{"formula": "wurtzite-structure AlN containing 4.17 at.% zinc and 4.17 at.% titanium relative to total cations", "case": "stress-free, Al44Zn2Ti2N48 SQS supercell, one configuration", "xc": "r2SCAN+rVV10", "longitudinal sound speed along c at open circuit [km/s]": 10.63}
{"formula": "Al8Mo3", "sg": "C2/m", "case": "off-center C on Mo's site, the 2a Mo site, cell with β = 101°", "xc": "RPBE", "remark": "not checked against measurements", "formation energy relative to that of C's most stable site (extreme Al-rich limit, where a native defect costs no energy) [eV]": 0.80, "formation energy relative to that of C's most stable site (extreme Mo-rich limit, where a native defect costs no energy) [eV]": 3.17, "formation energy relative to that of C's most stable site (chemical potentials midway between their two extremes) [eV]": 1.99}
{"formula": "otherwise H-covered Si(110)", "case": "reaction SiH2Cl2(g) → SiH2Cl* + Cl* (dissociative adsorption) at two bonded surface atoms (bare Si and bare Si), 1.25 nm² cell", "xc": "HSE06-D3(BJ)//r2SCAN+rVV10 with a CCSD(T) cluster correction", "remark": "r2SCAN+rVV10 missed its lab check on barriers", "activation barrier (from the adsorbed state) [eV]": 0.11, "transition-state energy (relative to the separated reactants) [eV]": -0.28, "reverse barrier [eV]": 2.07, "overall barrier (largest rise from any state to a later one) [eV]": 0.11}
{"formula": "amorphous In-Ga-Zn oxide (In:Ga:Zn = 3:1:2)", "case": "O atom (neighbours Zn at 2.02 Å (which has 5 O), Zn at 2.06 Å (5 O), In at 2.11 Å (4 O), In at 2.16 Å (6 O); 2.62 Å from the defect) at interstitial H (charge 0; as H on metal; nearest metals Zn at 1.9 Å, In at 2.0 Å, Ga at 2.6 Å, In at 2.9 Å and Zn at 3.0 Å)", "xc": "HSE06 on r2SCAN geometries", "remark": "a learned potential made the glass; the structure isn't a minimum in HSE06; this form is never the stable one in HSE06", "isotropic ¹⁷O hyperfine coupling [MHz]": -14.8, "principal ¹⁷O hyperfine value (smallest in size) [MHz]": 8.7, "principal ¹⁷O hyperfine value (middle in size) [MHz]": 9.4, "principal ¹⁷O hyperfine value (largest in size) [MHz]": -62.6}
{"formula": "a-HfO2 (6.7 OH/nm²)", "case": "surface Hf atom (bonded to 6 O, and to F of the adsorbate; 3.8 Å below the adsorbate-free surface's top heavy atom) beside intact adsorbed HfF4, adsorbed at an areal density of 0.84/nm²", "xc": "HSE06 ΔSCF on r2SCAN+rVV10 geometries", "remark": "its lab check passed, but had no case like this; one small patch, and a learned potential made the glass; its calibration, in a metal, may not carry over; less sure for a transition metal in a compound", "core-level Hf 4f7/2 binding energy (from the vacuum level of the adsorbate-free surface, calibrated to one measured line) [eV]": 20.45}
{"formula": "gas-phase dissociative electron attachment e⁻ + AlBr3(PMe3) → AlBr2(PMe3) + Br⁻", "xc": "ωB97M-V//ωB97X-D3(BJ)", "remark": "not checked against measurements", "thermochemical threshold energy at 0 K [eV]": 1.32}
{"formula": "Pd2Al3", "sg": "P-3m1", "case": "D513 structure, in tension along [0001], other stresses relaxed", "xc": "r2SCAN", "remark": "this method missed its lab check", "ideal tensile strength (first peak of the true stress) [GPa]": 16.9, "ratio of the ideal strength to the Young's modulus": 0.069}
{"formula": "TaN (tantalum nitride)", "sg": "No. 225", "case": "randomly distributed O_N substitutional defects, concentration 6% on the nitrogen sublattice, 2.9 per 100 sites overall", "xc": "PBEsol", "remark": "the perfect host distorts too", "typical distance from O to the nearest O [Å]": 4.31, "typical distance from O to the nearest N [Å]": 2.67, "typical distance from O to the nearest Ta [Å]": 2.09, "typical distance from N to the nearest N [Å]": 2.85, "typical distance from N to the nearest Ta [Å]": 2.16, "typical distance from Ta to the nearest Ta [Å]": 2.87}
{"formula": "CdTe (cadmium telluride)", "sg": "No. 216", "case": "antiphase domain boundary on (110), sheared in-plane away from the ideal structure, repeat length 30 Å", "xc": "HSE06 on r2SCAN geometries", "remark": "not checked against measurements", "calculated band gap narrowing [eV]": 0.677, "valence band edge relative to the perfect crystal's [eV]": 0.525, "conduction band edge relative to the perfect crystal's [eV]": -0.152, "calculated band gap without the fault [eV]": 1.512}
{"formula": "low-density non-crystalline InGaZnO4 (mass density 4.75 g/cm³)", "case": "Zn atom (bonded to 4 O; 3.70 Å from the defect) at an O vacancy (charge +2; the missing O was bonded to 1 In, 1 Ga and 1 Zn; nearest metals Ga at 2.1 Å, In at 2.5 Å, Zn at 2.5 Å, In at 3.3 Å and Ga at 3.4 Å)", "xc": "LAK on r2SCAN geometries", "remark": "such values missed their lab check; a learned potential made the glass", "quadrupole coupling C_Q of ⁶⁷Zn [MHz]": -17.5}
{"formula": "gas-phase EI fragmentation ScCl2 + e⁻ → [ScCl]⁺ + Cl + 2e⁻", "xc": "B2GP-PLYP-D3(BJ)//ωB97X-D3(BJ)", "remark": "not checked against measurements", "thermochemical threshold energy at 0 K [eV]": 11.47}
{"formula": "interstitially incorporated Pt in amorphous Ti37Al27C36", "case": "inserted into the largest voids, then relaxed, average over sites", "xc": "r2SCAN", "remark": "not checked against measurements; a learned potential made the glass", "solution energy (against bulk Pt) [eV]": -1.56}
{"formula": "isolated system of one neutral aluminum atom and one neutral iron atom", "case": "lowest state found, referenced to the free atoms", "xc": "scalar-relativistic Hartree-Fock", "remark": "not checked against measurements", "interaction energy (0.45 Å apart) [eV]": 932.3, "interaction energy (0.5 Å apart) [eV]": 690.4, "interaction energy (0.6 Å apart) [eV]": 405.7, "interaction energy (0.7 Å apart) [eV]": 253.4, "interaction energy (0.8 Å apart) [eV]": 158.7, "interaction energy (0.9 Å apart) [eV]": 98.56}
{"formula": "amorphous Al2O3 with 7.2 OH per nm²", "case": "bis(ethylcyclopentadienyl)ruthenium adsorbed on a full inhibitor layer of bis(dimethylamino)dimethylsilane (bound by SiMe2(NMe2)2 + H* → SiC4H12N* + C2H7N; 1.8 per nm²), less one molecule per cell,, 1.11 nm² cell", "xc": "transition-state theory on r2SCAN+rVV10", "remark": "not checked against measurements; one patch of a glass that a learned potential made; the slab has a lower form; with estimated vibrations", "Arrhenius activation energy of molecular desorption (250 °C) [eV]": 1.06, "log10 of the prefactor of molecular desorption in s⁻¹ (250 °C)": 18.2, "log10 of the rate constant of molecular desorption in s⁻¹ (150 °C)": 5.6, "log10 of the rate constant of molecular desorption in s⁻¹ (250 °C)": 8.0, "log10 of the rate constant of molecular desorption in s⁻¹ (350 °C)": 9.6}
{"formula": "Al(Me-amd) adsorbed on Al/Ni-terminated NiAl(110)", "case": "Me-amd: N,N'-dimethylacetamidinate", "xc": "RPBE//rev-vdW-DF2", "remark": "the same calculation in rev-vdW-DF2 missed its lab check", "formation energy (against Al(s), CH4(g), NH3(g) and H2(g)) [eV]": 3.78}
{"formula": "RhSi (rhodium silicide)", "sg": "No. 62", "case": "randomly distributed Si_Rh substitutional defects, concentration 24% on the rhodium sublattice, 12.0 per 100 sites overall, frozen ions, orientationally averaged", "xc": "PBEsol + Kubo-Greenwood", "remark": "not checked against measurements; the host has few or slow carriers, so it may be off severalfold; a cell changed shape, which a film might not allow", "residual resistivity [μΩ cm]": 269, "residual resistivity per defect concentration [μΩ cm per % of sites]": 22}
{"formula": "bcc Mo(110) / P63/mmc Al3Ir(11-20) junction", "case": "bottom → top, 9:1 surface cells, ε_max = 2.8%, close-packed rows ∥", "xc": "r2SCAN", "remark": "an idealized interface", "interlayer spacing (between the lower Mo and the upper Al3Ir) [Å]": 2.24, "shortest Mo-Al distance (between the lower Mo and the upper Al3Ir) [Å]": 2.60, "shortest Mo-Ir distance (between the lower Mo and the upper Al3Ir) [Å]": 2.77}
{"formula": "Ag", "sg": "No. 225", "case": "Ir_Ag at the (111) intrinsic stacking fault, referenced to the corresponding site in the bulk crystal", "xc": "r2SCAN (VASP)", "remark": "not checked against measurements", "site energy (1.2 Å from the fault's middle, in hexagonal stacking) [eV]": 0.043, "site energy (3.6 Å from the fault's middle, in cubic stacking) [eV]": 0.018, "site energy (5.9 Å from the fault's middle, in cubic stacking) [eV]": 0.000, "site energy (10.7 Å from the fault's middle, in cubic stacking) [eV]": 0.000}
{"formula": "gas-phase reaction Cu(dmap)2 → Cu(CH3N(CH3)CH2CHO)(dmap) + CH3", "case": "dmap: 1-dimethylamino-2-propoxide", "xc": "ωB97M(2)//PBE0-D3(BJ)", "remark": "not checked against measurements; a species has a lower, rearranged form", "reaction enthalpy at 298 K [kJ/mol]": 251.6}
{"formula": "loss of one H atom from adsorbed CH2N to the surface, forming HCN* and H*, on Si-terminated MoSi2(112) in the tetragonal phase", "xc": "harmonic transition-state theory on RPBE//rev-vdW-DF2", "remark": "the surface itself rearranges; the barrier may be too low, as DFT didn't follow the whole path", "log10 of the backward rate constant in s⁻¹ (300 °C, per site at unit coverages)": 2.3}
{"formula": "Ru", "sg": "No. 194", "case": "close-packed steps, alternately of type A and type B, between (0001) terraces, unreconstructed monatomic steps, vicinal (01-16) surface, terrace width 7.0 Å, averaged over the two alternating steps", "xc": "LDA on rescaled PBEsol geometries", "remark": "such dipoles came out smaller than the few measured ones", "step dipole moment per period (positive if it lowers the work function) [D]": 0.196}
{"formula": "bare CoSi2(111), ending in a Si-Co-Si trilayer", "case": "Co atom (in C4CoO4; bonded to 4 C, and to Si of the surface; Co-C 1.76 to 1.83 Å, Co-surface Si 2.46 Å) of reacted Co2(CO)8 (split into 2 × C4CoO4 (on Co and Si)), coverage 0.91 per nm²", "xc": "RPBE ΔSCF on r2SCAN+rVV10 geometries", "remark": "its lab check passed, but had no case like this; its calibration, in a metal, may not carry over; other products may be lower; less sure for a transition metal in a compound", "core-level Co 2p3/2 binding energy (from the Fermi level, calibrated to one measured line) [eV]": 780.24}
{"formula": "gas-phase ion-pair formation e⁻ + InMe(OtBu) → InMe⁺ + OtBu⁻ + e⁻", "xc": "B2GP-PLYP-D3(BJ)//ωB97X-D3(BJ)", "remark": "not checked against measurements", "thermochemical threshold energy at 0 K [eV]": 7.50}
{"formula": "gaseous Ni(NH3)", "case": "name: amminenickel", "xc": "PBE0-D3(BJ)//ωB97X-D3(BJ)", "remark": "not checked against measurements; a ground state's spin is unsure", "adiabatic ionization energy [eV]": 5.83, "adiabatic electron affinity (the anion is in loosely held pieces) [eV]": 0.59}